coincidence interface of Si-terminated NiSi2(111) with O-terminated α-quartz SiO2(0001), 7:4 surface unit cells, twist angle 19.1°, in-plane strain in SiO$_{2}$ of 2.4% and 2.4% / r²SCAN (remark: an idealized interface; a lower structure may exist; the partner has distorted) / minimum interfacial Ni-O distance 3.16 Å / minimum interfacial Ni-Si distance 3.82 Å / minimum interfacial Si-O distance 1.61 Å / shortest Si-Si distance across the interface 3.04 Å